First-principles data

Q: What does HSE06-D3(BJ)//r2SCAN+rVV10 give for the reaction O-SiHCl2* + H2O → O-SiHCl(OH)* + HCl (co-reactant's ligand exchange; following O-H* + SiHCl3 → O-SiHCl2* + HCl; the grafted Si is bonded to one O of the surface) on hydroxylated α-phase Al2O3(0001) at 15.3 bridging OH per nm² (1.37 nm² cell) (remark: r2SCAN+rVV10 missed its lab check on barriers)?
A: The ΔE‡ relative to the adsorbed reactants is 0.46 eV, the barrier height measured from the separated reactants is -0.19 eV, the reverse barrier, transition-state energy minus that of an intermediate is 0.56 eV and the overall energy barrier including desorption (largest rise from any state to a subsequent one) is 0.68 eV.

Task: estimate the r²SCAN result for a near-interface Si vacancy bearing 3 H atoms in the Si3N4/Si(001) stack (1.2 Å into the Si from interface 1) (remark: one site in one model; includes a wider rearrangement of the stack; its rebonding leaves an atom further out short of a bond; a nearby site is lower; a lower state of another sort isn't counted; its depth differs with its charge; not checked against measurements).
Answer: binding energy (positive if bound) relative to 3 separate atoms of interstitial H 8.5 Å into the Si (Fermi level at the VBM of Si) 4.19 eV

Q: What does HSE06 on r2SCAN geometries give for a Ga atom (with a share of the trapped electrons; neighbours O at 1.86, 1.90 and 1.91 Å; nearest metal In at 2.70 Å; 1.71 Å from the defect) at an O vacancy with one H 2.9 Å away (charge -1; as H on metal; the missing O was bonded to 2 In, 1 Ga and 1 Zn; the metals nearest to the vacant site are In at 1.4 Å, Ga at 1.7 Å, In at 2.5 Å, Zn at 2.5 Å and In at 3.6 Å) in amorphous phase of In-Ga-Zn-O with 3:1:1 cation stoichiometry (remark: such values missed their lab check; a learned potential made the glass; metals trap two of the electrons, and in HSE06 such forms are almost never as stable as charge +1)?
A: The ⁷¹Ga C_Q is 13.4 MHz and the EFG tensor asymmetry is 0.70.

Q: What does optB88-vdW on rev-vdW-DF2 geometries give for an ordered monolayer of the carboxylic acid C9H18O2 (R-COOH → RCOO* + ½ H2, R = octyl) on pristine (110) facet of Nb (5.21 molecules per nm², 2 per cell) (remark: not checked against measurements; noisy by about 0.05 eV)?
A: The work function Φ of the uncoated substrate is 4.70 eV.

Task: estimate the HSE result for Co replacing Hf in hafnium zirconium oxide (HfZrO4) (No. 7) (polar orthorhombic phase, Hf and Zr in alternate (001) planes, charge -2, spin 3/2, about C1 symmetry, nucleus: O with 2 Zr at 2.08 to 2.20 Å, 1 Hf at 2.16 Å and 1 Co at 2.28 Å, 2.28 Å from the atom with the most spin).
Answer: isotropic hyperfine parameter a for ¹⁷O -7.98 MHz, ¹⁷O anisotropic HFCC A_aniso (A∥ = A_iso + 2A_aniso) -2.14 MHz, oxygen-17 quadrupole coupling constant (QCC) -1.58 MHz, asymmetry parameter of the electric-field-gradient (EFG) tensor 0.44, atomic spin population (Voronoi partitioning) 0.026 electrons and spin-up minus spin-down s occupation in the atom's PAW sphere 0.003 electrons

Task: estimate the PBEsol on rescaled r2SCAN geometries result for a substrate-free layer, 1.19 nm thick, parallel to the (101) plane of molybdenum silicide (MoSi2) (No. 139) (12 atomic layers, both faces Si-terminated and cut 0.99 Å above the next Mo layer, with 7.4 H atoms/nm² adsorbed in an ordered layer on the top face, 300 K, current along [010]) (remark: not checked against measurements).
Answer: ballistic Landauer conductance per unit width at μ − E_F = -0.2 eV 6.49 G₀/nm, ballistic Landauer conductance per unit width at μ − E_F = -0.1 eV 5.88 G₀/nm, ballistic Landauer conductance per unit width at μ − E_F = +0.1 eV 4.61 G₀/nm and ballistic Landauer conductance per unit width at μ − E_F = +0.2 eV 4.39 G₀/nm

Q: What does ωB97M-V/SMD//B3LYP-D4 give for the second transition state in the aqueous oxidation of the Si-Si bond of SiHF2-SiH3 (a cluster model of silicon) by H2O2 with HF (3 further explicit waters, etchant at 1 mol/L, its parts already together, multistep oxidation; at this point: 2 Si-O bonds form, Si-Si breaks and O-O breaks)?
A: The Wiberg bond order between the central Si and the leaving Si is 0.74, the central Si atomic charge (IAO) is 1.40 e, the charge of the departing Si atom in the intrinsic atomic orbital basis is 0.33 e and the Wiberg bond order (WBO) of the forming silicon–oxygen bond is 0.04.

Task: estimate the RPBE result for an O vacancy near the nitrided SiO2/4H-SiC interface (polar faces) (2.1 Å into the amorphous SiO2 from interface 1, the Si face, (0001), of 4H-SiC against nitrided SiO2, total charge 0, reaction: Si-Si + H2O → Si-OH + H-Si) (remark: one path at one site in one model; not checked against measurements).
Answer: energy of the initial state with respect to the neutral site plus free H2O -0.01 eV, transition-state energy relative to the isolated neutral site and gas-phase H2O 0.77 eV and final-state energy on the reaction path, measured from the unreacted neutral site and isolated H2O -1.50 eV

Q: What does rev-vdW-DF2 give for the band of the torsion of SH bonded to Ge (one mode per cell) at the reacting site before the step S-H* + HfCl4 → S-HfCl3* + HCl on Ge(100)-(2×1), with one SH and one H on each dimer, and every SH on the same side of the row (1.3 nm² cell) (remark: not checked against measurements)?
A: The I_IR per cell (E ⊥ surface) is 1.0 km/mol.

Q: What does HSE06 on r2SCAN geometries give for a Zn atom (bonded to 5 O; 3.98 Å from the defect) at an O vacancy holding one H (charge -1; as H on metal; the missing O was bonded to 1 Ga and 3 Zn; nearest metals Zn at 1.8 Å, Zn at 1.9 Å, Zn at 1.9 Å, Ga at 2.3 Å and Zn at 3.2 Å) in amorphous ternary oxide containing gallium and zinc in a mole ratio of 1 to 2 (remark: such values missed their lab check; a learned potential made the glass; metals trap two of the electrons, and in HSE06 such forms are almost never as stable as charge +1)?
A: The ⁶⁷Zn quadrupolar coupling constant C_Q is 19.2 MHz.

Q: What does PBE0-D3(BJ)//ωB97X-D3(BJ) give for the gas-phase dissociation CoF(iPr-amd) → Co(iPr-amd) + F (iPr-amd: N,N'-diisopropylacetamidinato) (remark: not checked against measurements)?
A: The BDE at 0 K is 5.58 eV.

Task: estimate the HSE06 on r2SCAN geometries result for an In atom (neighbours O at 2.11, 2.13, 2.18, 2.20 and 2.24 Å; H at 1.90 Å; nearest metal Zn at 2.84 Å; 1.9 Å from the defect) at two interstitial H from a split H2 (charge 0; as one H on metal and a hydroxyl; the metals nearest to either H are In at 1.9 Å, Zn at 2.4 Å, Zn at 2.4 Å, Zn at 2.5 Å and Zn at 2.5 Å) in amorphous phase of In-Ga-Zn-O with 2:1:2 cation stoichiometry (remark: such values missed their lab check, which had only other elements; a learned potential made the glass).
Answer: ¹¹⁵In nuclear quadrupole coupling constant (C_Q) 164 MHz and EFG tensor asymmetry 0.34